Calculated properties

With MACE-MPA-0 (machine-learned potential), we obtain for tetragonal In2AsP (space group P4/mmm) (+1.5% shear strain between [001] and [110]) an energy relative to the unstrained cell of 0.382 meV/atom and a shear stress of 0.366 GPa.
Calculations on monoclinic Ru2As3P (space group Pm) (+2.4% biaxial strain in the (001) plane) with PBEsol yield an energy relative to the unstrained cell of 20.87 meV/atom and a mean in-plane stress, positive in tension of 8.574 GPa.
Calculations on rhombohedral Nb2Co3Cu (space group R-3m) (+1% biaxial strain in the (10-10) plane) with SevenNet-0 (machine-learned potential) yield an energy relative to the unstrained cell of 2.148 meV/atom and a mean in-plane stress, positive in tension of 2.583 GPa.
With PET-MAD-S 1.6 (machine-learned potential), we obtain for Ti3Ta2NbGe4 (space group Amm2) (+2% biaxial strain in the (001) plane) an energy relative to the unstrained cell of 10.48 meV/atom and a mean in-plane stress, positive in tension of 5.145 GPa.
Calculations on B1 YN (+1.6% biaxial strain in the (110) plane) with LDA yield an energy relative to the unstrained cell of 8.226 meV/atom and a mean in-plane stress, positive in tension of 6.185 GPa.
With GFN1-xTB (tight binding), we obtain for Ti3TaC3 (space group Cmcm) (-0.8% biaxial strain in the (010) plane) an energy relative to the unstrained cell of 2.015 meV/atom and a mean in-plane stress, positive in tension of -4.007 GPa.
Calculations on W (space group Pm-3n) (+2% uniaxial strain along [111], other dimensions held) with SevenNet-l3i5 (machine-learned potential) yield an energy relative to the unstrained cell of 7.946 meV/atom and a uniaxial stress, positive in tension of 7.595 GPa.
Calculations on FeTi2Si2 (space group P4/mbm) (+1% biaxial strain in the (100) plane) with PET-OMat-S (machine-learned potential) yield an energy relative to the unstrained cell of 2.096 meV/atom and a mean in-plane stress, positive in tension of 2.325 GPa.
Calculations on monoclinic Sb2STe2 (space group P2/m) (+2% uniaxial strain along [010], other dimensions held) with rev-vdW-DF2 yield an energy relative to the unstrained cell of 2.703 meV/atom and a uniaxial stress, positive in tension of 1.453 GPa.
With CHGNet 0.3.0 (machine-learned potential), we obtain for monoclinic Ti3Si5Ge (space group C2) (-0.75% uniaxial strain along [100]) an energy relative to the unstrained cell of 0.198 meV/atom and a uniaxial stress, positive in tension of -0.535 GPa.
With Stillinger-Weber (force field), we obtain for Cd6S2SeTe3 (space group Cm) (-1% biaxial strain in the (001) plane) an energy relative to the unstrained cell of 1.591 meV/atom and a mean in-plane stress, positive in tension of -0.864 GPa.
With LDA, we obtain for rhombohedral CaAl2As2 (space group R-3m) (+5.4% shear strain between [1-100] and [11-20]) an energy relative to the unstrained cell of 10.39 meV/atom and a shear stress of 2.712 GPa.